First-principles data

HfSiO4 (No. 141), missing silicon atom, charge -1, spin 1/2, about C1 symmetry, nucleus: Hf with 8 O at 1.97 to 2.40 Å, 3.2 Å from the atom with the most spin by DD-PBE0 on HSE06 geometries (remark: the isotropic part lacks core polarization) → ¹⁷⁷Hf isotropic hyperfine parameter a_iso -5.29 MHz, axial hyperfine constant b of hafnium-177 with A∥ = a + 2b -0.22 MHz
monoclinic HfO2 (P21/c), interstitial O next to interstitial O, charge -1, spin 1/2, about C1 symmetry, nucleus: Hf with 7 O at 2.05 to 2.25 Å, 3.02 Å from the atom with the most spin by DD-PBE0 on HSE06 geometries (remark: this charge is never the stable one; the isotropic part lacks core polarization) → ¹⁷⁷Hf isotropic hyperfine parameter a_iso -11.0 MHz, axial hyperfine constant b of hafnium-177 with A∥ = a + 2b -0.37 MHz
ordered Hf0.5Zr0.5O2 (No. 7), missing oxygen atom adjacent to a missing hafnium atom, polar orthorhombic phase, Hf and Zr in alternate (001) planes, charge -3, spin 1/2, on the O site with 2 Hf and 1 Zr at a mean 2.11 Å, about C1 symmetry, nucleus: Hf with 6 O at 2.02 to 2.23 Å, 3.54 Å from the atom with the most spin by DD-PBE0 on HSE06 geometries (remark: hardly checked against measurements for such a metal; the isotropic part lacks core polarization) → ¹⁷⁷Hf isotropic hyperfine parameter a_iso 104 MHz, axial hyperfine constant b of hafnium-177 with A∥ = a + 2b 10.2 MHz